First-principles data

Calculations on aluminum substituting for zirconium near the interface of amorphous ZrO$_2$ on amorphous Al$_2$O$_3$ (4.7 Å from interface 1 in a-ZrO$_2$, coordinated by 6 O) with DFT-HSE06 (remark: one site in one model; a metastable level; involves a charge at which the stack's own anions bond to each other; not converged with the cell's size; this method missed its lab check) yield a transition level above valence band of amorphous ZrO2 (+1/0) of 1.45 eV, a transition level below conduction band of amorphous ZrO2 (+1/0) of 3.61 eV, a transition level above valence band of amorphous Al2O3 (+1/0) of 1.48 eV and a transition level below conduction band of amorphous Al2O3 (+1/0) of 3.96 eV.